C36H20Fe4O12P2S2 (P-1) by r²SCAN+rVV10 → formation energy -0.27 eV/atom
AgSbCl6 (P4_2/m) by r²SCAN+rVV10 → formation energy -0.89 eV/atom
SrMg2CrH8 (P-3m1) by r²SCAN → formation energy -0.30 eV/atom
YIr4Zn8 (I4/mmm) by r²SCAN → formation energy -0.39 eV/atom
BaGdCuFeO5 (P4mm) by r²SCAN+U → formation energy -2.46 eV/atom
Zr3Cu4Ge4 (Immm) by r²SCAN → formation energy -0.52 eV/atom
Y2PdAg (P4/mmm) by r²SCAN → formation energy -0.60 eV/atom
K3Bi3PuS8 (R-3m) by r²SCAN+rVV10 → formation energy -1.11 eV/atom
MgHf6Rh5 (Immm) by r²SCAN → formation energy -0.69 eV/atom
FeNiRh2 (P4/mmm) by r²SCAN → formation energy -0.09 eV/atom
Hf4Mn3Ni (P2/m) by r²SCAN → formation energy -0.10 eV/atom
Li3Mn3VS8 (R-3m) by r²SCAN → formation energy -1.11 eV/atom